Computed values

* bare W(110) surface relative to amorphous SiO2 with 4.1 OH nm⁻², initial uptake of MoOCl4 after the inhibitor (dimethylamino)trimethylsilane (100 Pa; a layer with a one-molecule gap in each cell wherever it stays), precursor at 10 Pa: transition-state theory on rev-vdW-DF2//r²SCAN+rVV10 (no better than guessing on published processes) (remark: this method missed its lab check on sticking probabilities; first steps on ideal surfaces, not a film's selectivity; one patch of a glass that a learned potential made; the slab has a lower form; this approach missed its lab check on selectivity; uptake on W(110) may be too high) log10 of the uptake rate ratio of W(110) to SiO2 at 250 °C 8.7